DFT results

DD-r2SCANH with spin-orbit coupling predicts that AgIn(SeO₄)₂ (space group C2/m, #12) has a calculated energy band gap of 4.61 eV.

r2SCAN predicts that the (110) surface plane of Ti₃Pd₇ (space group P4/mmm, #123) has a WF of 4.47 eV.

r2SCAN predicts that CrCo6Ga5 (space group Cmmm) has a magnetic moment per atom of 0.00 μB/atom.

r2SCAN predicts that Hf₂Ta₂CN₃ (space group C2/m, #12) (non-spin-polarized) has a D_calc of 14.21 g/cm³, a cohesive energy (E_coh) of 7.70 eV atom⁻¹ and a total DOS at the Fermi energy of 0.25 per eV per atom.

r2SCAN gives Mn₄As₃ (space group C2/m, #12) an E_form of -0.41 eV atom⁻¹.

DD-r2SCANH with spin-orbit coupling gives KCu2TaSe4 (space group Ama2) a smallest vertical gap relative to the band gap E_g, both from DD-r2SCANH of 0.01 eV.

the study of adsorption in HSE06 (starting from r2SCAN's structures) gives the (11-21) surface of Sc3CuAl3Si2 (space group P-62m) (remark: on one of two sides that nearly tie) an adsorption energy E_ads of H at the HSE06 level of -0.71 eV and an atomic hydrogen adsorption energy minus CH₃ adsorption energy with the HSE06 hybrid functional of -0.57 eV.

r2SCAN gives Ir7Ga (space group Fm-3m) a mean atomic volume of 14.2 Å³ per atom.

r2SCAN predicts that the (201̄) surface plane of Cs(NO₃)₂ (space group C2/c, #15) has a WF of 6.89 eV.

r2SCAN+DMFT at 600 K with a fixed double counting gives ScCoGe₂ (space group Pbam, #55) (double counting: fixed, kelvin: 600) a minimum of the magnetic-ion character at the VBM and at the CBM (DMFT, 0 if gapless or if the gap is set by a wide band) of 0.00 %.

r2SCAN gives BaAu₂ (space group P6/mmm, #191) a G of 18 GPa and a tensile modulus of 49 GPa.

r2SCAN predicts that the (210) surface plane of HfAs₂ (space group Pnma, #62) has a r²SCAN adsorption energy E_ads of molecularly adsorbed N₂ of -0.62 eV.

HSE06 predicts that CuPt₂S₄ (space group P2/m, #10) has a calculated energy band gap of 0.96 eV.

G0W0 from r2SCAN (with r2SCAN's spin-orbit coupling added) predicts that HgIn2Se4 (space group I-4) has a calculated E_g^dir (G0W0+SOC) of 1.51 eV and a calculated offset of the smallest direct gap above the band gap in G0W0 with SOC of 0.00 eV.

r2SCAN+rVV10 predicts that Cu₂Ni₃Se₈ (space group R3̄m, #166) has an E_form of -0.20 eV atom⁻¹.

r2SCAN predicts that the (010) surface plane of Ca₃MgTe₄ (space group Cmmm, #65) has a surface energy γ of 0.33 J/m^2.

r2SCANh gives Mg₇Hg₈RhO₁₆ (space group C2/m, #12) a magnetic moment per atom of 0.02 μB/atom.

r2SCAN gives KCuHfS₃ (space group Cmcm, #63) a magnetic moment per atom of 0.00 μB/atom.

r2SCAN+rVV10 predicts that ordered In₀.₂Ga₀.₈Sb (space group R3m, #160) has a G of 31 GPa and a tensile modulus of 78 GPa.

r2SCAN predicts that MgMn2Ni9 (space group P4/mmm) has a minimum site-exchange energy of two unlike atoms of -0.03 eV.

r2SCAN gives the (111) surface plane of W₅Pt₃ (space group Cmmm, #65) a WF of 4.50 eV.

r2SCAN gives CaCuO₂ (space group P4/mmm, #123) a D_calc of 4.84 g/cm³, a formation energy with respect to competing phases of 8 meV per atom and a cohesive energy (E_coh) of 4.92 eV atom⁻¹.

an optimally tuned hybrid (PBE-based) gives Rb₄HgSe₃ (space group Cc, #9) a tuned percentage of short-range HF exchange of 36.2 % and a Wannier spread Ω of the orbital used for tuning of 2.87 Å².

r2SCAN gives BaCuN (space group C2/c, #15) an incompressibility of 58 GPa.

r2SCAN predicts that the (001) surface plane of NiTi₆N₄ (space group I4/mmm, #139) (remark: on (001), O next to Ti, H to N and Ti) has an E_a(H₂O* dissociation, r2SCAN) of 0.43 eV and a DFT-r2SCAN transition-state energy for bond cleavage in H₂O of -0.124 eV.

r2SCAN+rVV10 gives the (131) surface of La6As5Te (space group C2/m) a surface energy γ of 0.75 J/m^2.

r2SCAN+rVV10 predicts that CSe₂ (space group Cmce, #64) (non-spin-polarized) has a D_calc of 3.33 g/cm³ and a cohesive energy (E_coh) of 3.67 eV atom⁻¹.

r2SCAN predicts that pyrite-type RuTe₂ has a D_calc of 8.87 g/cm³, a formation energy with respect to competing phases of 12 meV per atom and a cohesive energy (E_coh) of 4.00 eV atom⁻¹. When RuTe2 (Pa-3) is measured, the density is 9.066 g/cm³ (pyrite).

r2SCAN gives Cu₂BeGeS₄ (space group I4̄, #82) a mean atomic volume of 17.1 Å³ per atom.

r2SCAN gives CoSn3 (space group I41/acd) an incompressibility of 53 GPa.

r2SCAN gives MgPd₂Al (space group P4/mmm, #123) a G of 44 GPa and a tensile modulus of 119 GPa.

r2SCAN predicts that the (100) surface plane of Cs₃W₂N₅ (space group I4₁, #80) (remark: may be polar) has a surface energy γ of 0.76 J/m^2.